First-principles data

crystal; case; method; remark; result
MoF6* + Si* → MoF5* + SiF* over Mo(321) at an Si precoverage of 5.4 per nm²; surface cell area 1.11 nm²; optB88-vdW//rev-vdW-DF2; "the same calculation in rev-vdW-DF2 missed its lab check on clean surfaces' barriers; the barrier may be too low, as DFT didn't follow the whole path; DFT didn't follow the whole path"; activation barrier from the separately adsorbed reactants 0.53 eV
clean ZnO(10-10) surface (wurtzite, B4); reaction MeOH → OMe* + H* (dissociative adsorption), 1.34 nm² surface cell; HSE06-D3(BJ)//r2SCAN+rVV10; not checked against measurements; "adsorption energy before reaction (negative if bound) -1.35 eV; reaction energy (from the separated reactants to the product) -0.96 eV; reaction energy (from the separated reactants to the product, at the best site found) -1.21 eV"
polar o-Hf0.5Zr0.5O2 co-doped on the cation sublattice with La (6.25%) and P (6.25%); zero stress, one Hf14Zr14La2P2O64 SQS supercell, best unconstrained minimum-energy path found for switching 32 f.u.; DFT (r2SCAN); "not checked against measurements; the polar phase is strongly distorted; a more distorted form of the stress-free polar phase is lower; the path passes a structure below both polar states; its saddle is one of uniform reversal"; switching barrier 4.9 meV per formula unit
dissociation of adsorbed Hf(NH2)F4 into adsorbed Hf(NH)F4 and H on the Hf/N-terminated HfN(100) surface; -; optB88-vdW//rev-vdW-DF2; the same calculation in rev-vdW-DF2 missed its lab check; activation barrier from the adsorbed reactant 1.33 eV